DFT results

- BaRuO$_{4}$F (C2/m), neutral F-site vacancy ($\mathrm{V_{F}}$), calculated in a cell of 28 atoms: WC net magnetic moment of the simulation cell (spin only) 5 μB, maximum local spin moment 0.628 μB
- LaO$_{2}$ (Immm), La-site Gd ($\mathrm{Gd_{La}}$), sublattice concentration 1/10: DFT-PBEsol net magnetic moment of the simulation cell (spin only) 7 μB, maximum local spin moment 6.845 μB
- vanadium monoselenide (Cmcm), vanadium-site Mo ($\mathrm{Mo_{V}}$), sublattice concentration 1/16: DFT-PBEsol net magnetic moment of the simulation cell (spin only) 1 μB, maximum local spin moment 2.083 μB
- tetragonal strontium titanate, O-site As ($\mathrm{As_{O}}$) (6-fold site), sublattice concentration 1/24: DFT-r2SCAN net magnetic moment of the simulation cell (spin only) 1 μB, maximum local spin moment 0.392 μB
- WMo3 (Fm-3m), Fe substituting for Mo (next to 4 Mo and 4 W), 8.33% Fe: DFT (LDA) (remark: doubtful: the moment doesn't fit the electron count, so bands are partly filled on this k-mesh) net magnetic moment of the simulation cell (spin only) 2.646 μB, maximum local spin moment 2.053 μB
- titanium disulfide (I4$_{1}$/amd), Ti-site Gd ($\mathrm{Gd_{Ti}}$), sublattice concentration 1/8: PBEsol+U (remark: doubtful) net magnetic moment of the simulation cell (spin only) 6.813 μB, maximum local spin moment 6.862 μB
- Na$_{2}$SrThTe$_{4}$ (P2/m), Te-site Sb ($\mathrm{Sb_{Te}}$) (next to 3 Na, 1 Sr and 2 Th), sublattice concentration 1/16: HLE16 net magnetic moment of the simulation cell (spin only) 1 μB, maximum local spin moment 0.375 μB
- 2H-YCuO2 (P63/mmc), As substituting for O, 1 in 16: DFT-PBEsol (remark: doubtful: the cell isn't fully relaxed) net magnetic moment of the simulation cell (spin only) 0.112 μB, maximum local spin moment 0.026 μB
- wurtzite gallium nitride (P6$_{3}$mc), Ga-site vanadium, sublattice concentration 1/24: DFT (LDA) net magnetic moment of the simulation cell (spin only) 1.944 μB, maximum local spin moment 1.938 μB
- BPSe4 (I-4), neutral P vacancy, 30-atom cell: DFT-r2SCAN net magnetic moment of the simulation cell (spin only) 0.998 μB, maximum local spin moment 0.112 μB
- CdHg$_{3}$Zn$_{4}$S$_{8}$ (P3m1), neutral Hg-site vacancy ($\mathrm{V_{Hg}}$) (site 1 of 3), calculated in a cell of 48 atoms: DFT-PBEsol (remark: doubtful) net magnetic moment of the simulation cell (spin only) 0.156 μB, maximum local spin moment 0.023 μB
- barium iron niobate (Fm$\bar{3}$m), Nb-site Ta ($\mathrm{Ta_{Nb}}$), sublattice concentration 1/4: vdW-DF-C09 (remark: not the ground state) net magnetic moment of the simulation cell (spin only) 20 μB, maximum local spin moment 4.015 μB